a monoclinic Ge5 Sn1(001) slab (#12) (10.7 Å film, hydrogen-capped) was studied in HSEsol, where its E_vac − E_CBM equals 3.92 eV. a rutile germania(100) slab (6.7 Å film) was studied in HSE06@PBE, where its VBM depth below vacuum equals 9.82 eV. Within WC, Si_Ge[0] in hexagonal ordered Ge₁.₅Si₁.₅N₄ (#174) (28-atom cell, from the pure elements) (remark: doubtful: it includes the strain energy of another functional's geometry) is found to have a formation energy E_f of -2.48 eV. Within PET-MAD-S 1.6 (machine-learned potential), monoclinic ordered Cd₀.₇₅Zn₀.₂₅Se₀.₂₅S₀.₂₅Te₀.₅ (#8) is found to have a volume per atom of 29.3 Å3/atom. V_In[0] (site 3 of 3) in monoclinic ordered In₀.₅Ga₀.₅As₀.₅Sb₀.₅ (#6) (24-atom cell, from the pure elements) was studied in PBEsol (remark: doubtful), where its formation energy E_f equals 2.34 eV. a tetragonal ordered Sc₀.₅Al₀.₅N(110) slab (#123) (6.5 Å film) was studied in PBEsol, where its E_vac − E_CBM equals 2.49 eV. In the lab, undoped CdTe (sphalerite, F-43m) shows a band gap of 1.5 eV (at Γ). Within PBEsol, Cdᵢ[0] in zincblende cadmium telluride (32-atom cell) is found to have a computed largest spacing between adjacent energy levels near the Fermi level of 0.220 eV and a computed energy gap between occupied and unoccupied states of 0.137 eV. Within r²SCAN, a monoclinic C1 N3 Ti4(010) slab (#12) (4.5 Å film) is found to have an E_vac − E_F of 3.47 eV.